Simulation summary

Crystal & System & Functional & Ionisation energy [eV] & measured \\
\hline
(110)-oriented gallium arsenide surface & 8.0 Å film & PBEsol+D3(BJ) & 4.93 & ionisation energy 5.4 eV (single crystal, (110) face, cleaved surface, photoelectric yield spectra) \\